Computed values

| Formula | Case | Theory | Remark | IR band strength gained per cell, quoted for a single line with the same peak height [km/mol] |
|---|---|---|---|---|
| NH2/NH-terminated amorphous Si3N4 (4.3 NH2/nm², 4.3 NH/nm²) | gain peak (mostly the umbrella of CH3 bonded to Si) in the infrared difference spectrum (after less before, reacting groups only, field normal to the surface, 20 cm-1 line width) of the step N-H* + SiMe3(NMe2) → N-SiMe3* + HNMe2, 1.2 nm² cell | r2SCAN+rVV10 | not checked against measurements; one small patch, and a learned potential made the glass; the product may have lower forms | 15 |
| clean MgO(100) slab | gain peak (mostly the symmetric C-H stretch of CH3 bonded to Si) in the infrared difference spectrum (after less before, reacting groups only, field normal to the surface, 20 cm-1 line width) of the step SiMe3(NMe2) → SiMe3* + NMe2*, 1.4 nm² cell | r2SCAN+rVV10 | not checked against measurements; the product may have lower forms | 1.6 |
| bare α-quartz SiO2(0001), closed by siloxane bridges | gain peak (mostly the antisymmetric C-H stretch of CH3 bonded to N; the higher in wavenumber of 2 such) in the infrared difference spectrum (after less before, reacting groups only, field normal to the surface, 20 cm-1 line width) of the step SiMe3(NMe2) → SiMe3* + NMe2*, 1.4 nm² cell | r2SCAN+rVV10 | not checked against measurements; the product may have lower forms | 1.2 |
| bare Rh(111) | gain peak (mostly the rock of CH3 bonded to C) in the infrared difference spectrum (after less before, reacting groups only, field normal to the surface, 20 cm-1 line width) of the step ZnEt2 → ZnEt* + Et*, 1.0 nm² cell | r2SCAN+rVV10 | not checked against measurements; the product may have lower forms | 50 |